{"formula": "hexagonal lanthanum oxide", "case": "Hᵢ-Zr_La associate, charge +2, C1 symmetry, local vibrational mode: the 2nd highest of 3 found about its light atoms, a bend or wag of H across its bond to O", "xc": "r²SCAN", "remark": "the structure may be metastable in r2SCAN; further local modes may be missing", "fractional contribution of the defect's hydrogen atom to the kinetic energy of the mode": 0.98, "angle of the mode eigenvector to the crystallographic c axis at the defect's hydrogen atom [°]": 81}
{"formula": "hexagonal gallium nitride", "case": "V_Ga-B_Ga associate, charge -2, C1 symmetry, local vibrational mode: the 2nd highest of 5 found about its light atoms, in a phonon gap", "xc": "r²SCAN", "remark": "the defect has a further local mode, which wasn't calculated", "normalized kinetic energy distribution (KED) weight in the mode for a neighboring N atom 1.65 Å away from the defect's B": 0.26, "normalized kinetic energy distribution (KED) weight in the mode for a neighboring N atom 1.59 Å away from the defect's B": 0.20, "fractional contribution of the defect's boron atom to the kinetic energy of the mode": 0.14, "normalized kinetic energy distribution (KED) weight in the mode for a neighboring N atom 1.66 Å away from the defect's B": 0.13, "normalized kinetic energy distribution (KED) weight in the mode for a neighboring N atom 1.67 Å away from the defect's B": 0.12}
{"formula": "magnesium oxide", "sg": "Fm3̄m", "case": "V_O-B_Mg associate, charge +1, Cs symmetry, local vibrational mode: the 2nd highest of 2", "xc": "r²SCAN", "fractional contribution of the defect's boron atom to the kinetic energy of the mode": 0.55, "fractional contribution to the mode's kinetic energy from the larger contributor of 2 oxygen atoms 1.43 Å from the defect's boron": 0.20, "kinetic energy distribution (KED) fraction for the more weakly contributing of 2 O atoms located 1.43 Å from the defect B": 0.20, "vibration angle of the defect's B atom from a ⟨111⟩ direction [°]": 11}
{"formula": "hafnium oxide", "sg": "Pca2₁", "case": "C_O-C_O associate, charge -1, at a 4-fold site of O, C1 symmetry, local vibrational mode: the highest of 2, mainly a stretch of C-C", "xc": "r²SCAN", "fractional contribution of one of the defect's two carbon atoms to the kinetic energy of the mode": 0.50, "fractional contribution to the mode's kinetic energy from the defect's other carbon atom": 0.50}
{"formula": "wurtzite aluminum nitride", "case": "Nᵢ-B_Al associate, charge -1, Cs symmetry, local vibrational mode: the highest of 3, shared by the defect's N and B", "xc": "r²SCAN", "fractional contribution of the defect's nitrogen atom to the kinetic energy of the mode": 0.51, "fractional contribution of the defect's boron atom to the kinetic energy of the mode": 0.32, "mode kinetic energy fraction on N at 1.49 Å from the defect's N": 0.14, "angle of the mode eigenvector to the crystallographic c axis at the defect's nitrogen atom [°]": 73}
{"formula": "quartz-type germanium dioxide", "case": "Si_Ge-Al_Ge associate, charge -1, C1 symmetry, local vibrational mode: the 11th highest of 11, in a phonon gap", "xc": "r²SCAN", "remark": "may lie within the host's longitudinal optical band", "fractional contribution of the defect's aluminum atom to the kinetic energy of the mode": 0.17, "highest single-atom kinetic energy fraction of the mode among 3 O neighbors at 1.75 Å from the defect Al atom": 0.13, "mode kinetic energy fraction on O at 1.75 Å from the defect Al atom (2nd highest value among 3 such neighbors)": 0.12, "normalized kinetic energy distribution (KED) weight in the mode for a neighboring O atom 1.59 Å away from the defect's Si": 0.09, "fractional contribution to the mode's kinetic energy from the larger contributor of 2 oxygen atoms 1.64 Å from the defect's silicon": 0.04, "kinetic energy distribution (KED) fraction for the more weakly contributing of 2 O atoms located 1.64 Å from the defect Si": 0.04}
{"formula": "zinc-blende aluminum arsenide", "case": "Hᵢ-Be_Al associate, charge 0, C3v symmetry, local vibrational mode: the highest of 5, mainly a stretch of As-H", "xc": "r²SCAN", "fractional contribution of the defect's hydrogen atom to the kinetic energy of the mode": 0.99, "vibration angle of the defect's H atom from a ⟨111⟩ direction [°]": 0}
{"formula": "3C-SiC", "sg": "F-43m", "case": "N on C's site next to interstitial H, 3C polytype, charge 0, C2v symmetry, local vibrational mode: the 3rd highest of 4", "xc": "r²SCAN", "fractional contribution of the defect's hydrogen atom to the kinetic energy of the mode": 0.93, "vibration angle of the defect's H atom from a ⟨110⟩ direction [°]": 2}
{"formula": "cubic indium oxide", "case": "Ga_In-C_O associate, charge +2, C1 symmetry, local vibrational mode: the 2nd highest of 3 found about its light atoms", "xc": "r²SCAN", "fractional contribution of the defect's carbon atom to the kinetic energy of the mode": 0.60, "fractional contribution to the mode's kinetic energy from the larger contributor of 2 oxygen atoms 1.27 Å from the defect's carbon": 0.20, "kinetic energy distribution (KED) fraction for the more weakly contributing of 2 O atoms located 1.27 Å from the defect C": 0.19, "vibration angle of the defect's C atom from a ⟨100⟩ direction [°]": 8}
{"formula": "alpha-germanium", "case": "Oᵢ-N_Ge associate, at the measured lattice, charge 0, C1 symmetry, local vibrational mode: the 2nd highest of 4", "xc": "r²SCAN", "remark": "the cell may be too small", "fractional contribution of the defect's nitrogen atom to the kinetic energy of the mode": 0.90, "mode KE fraction on one Ge (1.76 Å from defect O)": 0.04, "mode KE fraction on one Ge (1.93 Å from defect N)": 0.04, "fractional contribution of the defect's oxygen atom to the kinetic energy of the mode": 0.03, "vibration angle of the defect's N atom from a ⟨110⟩ direction [°]": 5}
{"formula": "zinc-blende Si₀.₅Ge₀.₅", "sg": "F4̄3m", "case": "Fᵢ-P_Si associate, an ordered alloy, charge 0, Cs symmetry, local vibrational mode: the 5th highest of 7, in a phonon gap", "xc": "r²SCAN", "fractional contribution of the defect's fluorine atom to the kinetic energy of the mode": 0.46, "mode KE fraction on one Si (1.83 Å from defect F)": 0.23, "squared amplitude of the normalized mass-weighted eigenvector on a nearby Ge atom (larger value of 2 such atoms)": 0.09, "mode KE fraction on one Ge (2.46 Å from defect P)": 0.04, "fractional contribution of the defect's phosphorus atom to the kinetic energy of the mode": 0.02, "fraction of the mode's kinetic energy on a nearby Ge atom (smaller contribution of 2 such atoms)": 0.02}
{"formula": "cubic zinc telluride", "case": "P_Te-Al_Zn associate, charge 0, C3v symmetry, local vibrational mode: the highest of 6 found about its light atoms, shared by the defect's Al and P", "xc": "r²SCAN", "remark": "the defect has a further local mode, which wasn't calculated; further local modes may be missing", "fractional contribution of the defect's aluminum atom to the kinetic energy of the mode": 0.52, "fractional contribution of the defect's phosphorus atom to the kinetic energy of the mode": 0.47, "vibration angle of the defect's Al atom from a ⟨111⟩ direction [°]": 0}
{"formula": "zinc-blende InP", "sg": "F-43m", "case": "Mg on In's site next to Si on In's site, charge 0, Cs symmetry, local vibrational mode: the 6th highest of 12 found about its light atoms", "xc": "r²SCAN", "remark": "further local modes may be missing; may lie within the host's longitudinal optical band", "kinetic energy fraction of the mode localized on the larger contributor of the 2 P neighbors at 2.51 Å from the defect Mg": 0.05, "mode KE fraction on one P at 2.51 Å from defect Mg (lower of 2 values)": 0.05, "kinetic energy fraction of the mode localized on the larger contributor of the 2 P neighbors at 2.32 Å from the defect Si": 0.02, "mode KE fraction on one P at 2.32 Å from defect Si (lower of 2 values)": 0.02}
{"formula": "zinc-blende gallium arsenide", "case": "Sn_Ga-B_Ga associate, charge +1, Cs symmetry, local vibrational mode: the highest of 3", "xc": "r²SCAN", "fractional contribution of the defect's boron atom to the kinetic energy of the mode": 0.94, "normalized kinetic energy distribution (KED) weight in the mode for a neighboring As atom 2.17 Å away from the defect's B": 0.03, "vibration angle of the defect's B atom from a ⟨100⟩ direction [°]": 20}
{"formula": "zinc-blende ZnS", "sg": "F-43m", "case": "Al on Zn's site next to a vacancy of Zn, charge -1, Cs symmetry, local vibrational mode: the 2nd highest of 5 found about its light atoms", "xc": "r²SCAN", "remark": "the defect has a further local mode, which wasn't calculated", "fractional contribution of the defect's aluminum atom to the kinetic energy of the mode": 0.57, "fractional contribution to the mode's kinetic energy from the larger contributor of 2 sulfur atoms 2.29 Å from the defect's aluminum": 0.20, "kinetic energy distribution (KED) fraction for the more weakly contributing of 2 S atoms located 2.29 Å from the defect Al": 0.16, "vibration angle of the defect's Al atom from a ⟨110⟩ direction [°]": 4}
{"formula": "cubic yttrium oxide", "sg": "Ia3̄", "case": "Oᵢ-Hf_Y associate, charge -2, C1 symmetry, local vibrational mode: the 3rd highest of 3, mostly of atoms other than the defect's O", "xc": "r²SCAN", "remark": "may lie within the host's longitudinal optical band", "mode kinetic energy fraction on O at 2.65 Å from the defect's O": 0.21, "mode kinetic energy fraction on O at 2.72 Å from the defect's O": 0.10, "mode kinetic energy fraction on O at 2.58 Å from the defect's O": 0.06, "fractional contribution of the defect's oxygen atom to the kinetic energy of the mode": 0.03}